First-principles data

Task: estimate the DFT-r2SCAN result for arsenic substituting for oxygen in alpha-Ga2O3 (charge state +5, As relaxed off-center, resembling an interstitial–vacancy pair) (remark: rough, as a distortion around the defect is nearly unstable).
Answer: on-site force constant of As (softest direction) 11.1 eV/Å², on-site force constant of As (intermediate direction) 25.9 eV/Å² and on-site force constant of As (stiffest direction) 33.1 eV/Å²